Calculated properties

formula & case & functional & smallest C-Mo-H angle [degrees] & largest C-Mo-H angle [degrees] & Cp-Mo-H angle [degrees] \\
\hline
gaseous MoCpH(CO)2⁻ & doublet, anion of: dicarbonyl(cyclopentadienyl)hydridomolybdenum & ωB97X-D3(BJ) & 90 & 95 & 120 \\